First-principles data

Crystal; Space group; System; Theory; Remark; Result
ordered Hf0.5Zr0.5O2; No. 7; aluminum incorporated on the zirconium sublattice next to nitrogen incorporated on the oxygen sublattice, ferroelectric orthorhombic phase with alternating (001) planes of Hf and Zr, q = -1, S = 1/2, at the O site neighboring 1 Hf and 2 Zr at 2.11 Å on average, near-C1 symmetry; r2SCAN on HSE06 geometries; -; "total spin population on the Al atoms -0.01 electrons; total spin population on the Hf atoms -0.01 electrons; total spin population on the N atoms 0.86 electrons; total spin population on the O atoms 0.16 electrons; total spin population on the Zr atoms -0.01 electrons"
TiSi; No. 62; dissolved Fe, chemical-potential range limited by precipitation of the pure elements or by vacancies forming spontaneously, without other compounds as competing phases; r2SCAN; not checked against measurements; "equilibrium activation energy for diffusion by the interstitial mechanism, relative to its most stable site (Ti-rich limit) 4.06 eV; equilibrium activation energy for diffusion by the interstitial mechanism, relative to its most stable site (Si-rich limit) 3.48 eV"